Sc3Rh2Ag (space group P4/mmm, No. 123), (110) face, 6.8 Å film
functional: DFT-PBEsol
surface formation energy: 1.51 J/m²

CdSbO2Cl (space group P21/m, No. 11), (010) face, 10.0 Å film
functional: DFT (r2SCAN)
surface formation energy: 0.56 J/m²

MgCd2ZnSe4 (space group P3m1), (11-20) surface, 8.4 Å film
functional: DFT-PBEsol
surface formation energy: 0.32 J/m²

BaPtSi3 (space group I4mm, No. 107), (100) face, 4.4 Å film
functional: DFT-PBEsol
surface formation energy: 0.99 J/m²

Y4ZnAl3 (space group P4/mmm, No. 123), (110) face, 5.0 Å film
functional: DFT (r2SCAN)
surface formation energy: 1.11 J/m²

WO2 (space group Fm-3m, No. 225), (110) face, 3.5 Å film
functional: PET-OMAD-S (machine-learned potential)
surface formation energy: 1.32 J/m²

Mg3AgCu2 (space group P4/mmm, No. 123), (110) face, 6.6 Å film
functional: DFT-PBEsol
surface formation energy: 1.08 J/m²

Y2CuAl3 (space group P3m1, No. 156), (11-20) face, 4.4 Å film
functional: HISS
remark: doubtful: it includes the strain energy of another functional's geometry
surface formation energy: 1.43 J/m²

PtPd3Ni4 (space group I4/mmm, No. 139), (100) face, 7.5 Å film
functional: PET-OMat-S (machine-learned potential)
surface formation energy: 1.84 J/m²

CuWO4 (space group P21/c, No. 14), (001) face, 10.5 Å film
functional: hybrid DFT (HSE06)
remark: not the ground state; doubtful: two programs disagree under PBEsol
surface formation energy: 0.32 J/m²

AgCd2AlSe4 (space group I-42m, No. 121), (100) face, 12.0 Å film
functional: DFT (r2SCAN)
surface formation energy: 0.58 J/m²

MgPtAs (space group F-43m, No. 216), (110) face, 8.6 Å film
functional: DFT (LDA)
remark: doubtful: it includes the strain energy of another functional's geometry
surface formation energy: 1.15 J/m²